Computed values

The point defect Si_i^{0} in tetragonal Si5C3 in I-42m (C-rich limit, 32-atom supercell) was studied in LDA (remark: doubtful: it includes the strain energy of another functional's geometry), where its defect formation energy equals 4.54 eV.
The point defect V_Mn^{0} in monoclinic TiMnO4 in P2/c (relative to the pure elements, supercell of 24 atoms) was studied in LDA (remark: not the ground state; doubtful: it includes the strain energy of another functional's geometry), where its defect formation energy equals 7.84 eV.
A neutral Zr vacancy in ZrV3Mo2N6 in P3m1 (48-atom cell, from the pure elements) was studied in TM (remark: doubtful: it includes the strain energy of another functional's geometry), where its defect formation energy equals 2.44 eV.
Within r²SCAN, a neutral V vacancy (next to 7 V and 1 Zn) in V7Zn in R-3m (32-atom cell, Zn-rich) is found to have a defect formation energy of 2.45 eV.
The point defect V_Fe^{0} in hexagonal Fe3GaGe2 in P6/mmm (relative to the pure elements, supercell of 36 atoms) was studied in r²SCAN, where its defect formation energy equals 1.25 eV.
Within PET-OMat-S (machine-learned potential), a neutral Cl vacancy (4-fold site) in RbBeCl3 in C2/m (30-atom cell, from the pure elements) is found to have a defect formation energy of 4.51 eV.
A neutral Se-on-Cu antisite (next to 1 Cu, 2 S, 2 Se and 2 Zr) in Cu2ZrSSeTe in P-1 (24-atom cell, from the pure elements) was studied in r²SCAN+rVV10, where its defect formation energy equals 1.76 eV.
Within PET-OMat-S (machine-learned potential), the point defect V_Ga^{0} in tetragonal SrGa2Al6 in P4/mmm (relative to the pure elements, supercell of 36 atoms) is found to have a defect formation energy of 0.82 eV.
The point defect V_Mo^{0} (site 2 of 5) in trigonal TaNbMo5P7 in P3m1 (relative to the pure elements, supercell of 42 atoms) was studied in PBEsol, where its defect formation energy equals 2.89 eV.
Within HSE06, the point defect P_Ga^{0} (next to 2 P and 2 Sb) in rhombohedral Ga8P5Sb3 in R3 (relative to the pure elements, supercell of 32 atoms) (remark: doubtful: it includes the strain energy of another functional's geometry) is found to have a defect formation energy of 1.93 eV.
Within SevenNet-0 (machine-learned potential), the point defect V_F^{0} (next to 1 Li) in tetragonal Li2CaHfF8 in I-4 (relative to the pure elements, supercell of 24 atoms) is found to have a defect formation energy of 6.19 eV.
Within r²SCAN+rVV10, a neutral O vacancy in CaNi3O4 in Pm-3n (32-atom cell, from the pure elements) is found to have a defect formation energy of 4.65 eV.
Within r²SCAN+D3(BJ), a neutral S-on-Mo antisite in WMo2S6 in Cm (36-atom cell, from the pure elements) is found to have a defect formation energy of 6.35 eV.
Within r²SCAN+rVV10, neutral rhenium on the selenium site (site 1 of 4) in ReW₂NbSe₈ in Imm2, orthorhombic (vs. pure elements, 24 atoms/cell) is found to have a defect formation energy of 5.75 eV.
Within vdW-DF3-opt1, a neutral Zr interstitial in HfZrPd4In2 in P-6m2 (32-atom cell, from the pure elements) (remark: doubtful: it includes the strain energy of another functional's geometry) is found to have a defect formation energy of 0.45 eV.
Within N12, the point defect V_Te^{0} (site 3 of 6) in trigonal Mg3HgZn2Te6 in P3m1 (relative to the pure elements, supercell of 36 atoms) is found to have a defect formation energy of 3.09 eV.
A neutral P vacancy (next to 4 Ga) in Ga4AlP2As3 in P1 (30-atom cell, from the pure elements) was studied in HSE06 (remark: doubtful: it includes the strain energy of another functional's geometry), where its defect formation energy equals 3.82 eV.
Within HSE06, the point defect H_i^{0} in hexagonal HfZrCTe in P6_3mc (relative to the pure elements, supercell of 32 atoms) (remark: doubtful: it includes the strain energy of another functional's geometry) is found to have a defect formation energy of 0.97 eV.
A neutral P-on-Sb antisite (site 4 of 7) in In4Ga4PSb7 in Pm (32-atom cell, from the pure elements) was studied in r²SCAN, where its defect formation energy equals -0.13 eV.
The point defect Be_W^{0} in C14 Be2W in P6_3/mmc (W-rich limit, 36-atom supercell) was studied in HSE06 (remark: doubtful: it includes the strain energy of another functional's geometry), where its defect formation energy equals 3.07 eV.
The point defect O_i^{0} in orthorhombic CoPt5 in Amm2 (Co-rich limit, 36-atom supercell) was studied in PBEsol, where its defect formation energy equals 2.01 eV.
Within HSE06, a neutral O vacancy in Sn2OF2 in C2/m (30-atom cell, from the pure elements) (remark: doubtful: it includes the strain energy of another functional's geometry) is found to have a defect formation energy of 3.89 eV.
Within HSE06, the point defect Se_Ga^{0} in monoclinic LaGaSe2 in C2 (relative to the pure elements, supercell of 32 atoms) (remark: doubtful: it includes the strain energy of another functional's geometry) is found to have a defect formation energy of 1.76 eV.
The point defect V_As^{0} (site 3 of 4) in monoclinic Te3As4 in C2/m (As-rich limit, 42-atom supercell) was studied in HSE06+D3(BJ) (remark: doubtful: it includes the strain energy of another functional's geometry), where its defect formation energy equals 2.28 eV.
The point defect V_As^{0} in hexagonal SrRh6GeAs3 in P-6m2 (relative to the pure elements, supercell of 33 atoms) was studied in PET-MAD-S 1.6 (machine-learned potential), where its defect formation energy equals 3.02 eV.
Within r²SCAN, the point defect V_In^{0} in hexagonal Zr6MnIn2 in P-62m (relative to the pure elements, supercell of 27 atoms) is found to have a defect formation energy of 2.98 eV.
Within vdW-DF-C09, the point defect V_P^{0} (site 2 of 4) in rhombohedral InGaPAs in R3m (relative to the pure elements, supercell of 48 atoms) (remark: doubtful: it includes the strain energy of another functional's geometry) is found to have a defect formation energy of 1.95 eV.
A neutral Se vacancy (site 1 of 2) in Y2Se3 in C2/m (30-atom cell, Y-rich) was studied in LDA (remark: doubtful: it includes the strain energy of another functional's geometry), where its defect formation energy equals 1.09 eV.
Within PBEsol, a neutral N vacancy (next to 1 Al, 3 In and 2 Sc) in ScInAlN3 in P2/m (48-atom cell, from the pure elements) is found to have a defect formation energy of 2.36 eV.
The point defect V_Ga^{0} (next to 1 Ga and 3 Se) in rhombohedral Ga2SeS in R-3m (relative to the pure elements, supercell of 32 atoms) was studied in MACE-MPA-0 (machine-learned potential) (remark: doubtful: it includes the strain energy of another functional's geometry), where its defect formation energy equals 2.01 eV.
Within HSE06, the point defect V_Cs^{0} in cubic Cs2SrCdCl6 in Fm-3m (relative to the pure elements, supercell of 30 atoms) (remark: doubtful: it includes the strain energy of another functional's geometry) is found to have a defect formation energy of 6.35 eV.
Within r²SCAN, the point defect Ag_In^{0} (site 2 of 2) in tetragonal NaAgIn2Te4 in I-4 (relative to the pure elements, supercell of 32 atoms) is found to have a defect formation energy of 2.28 eV.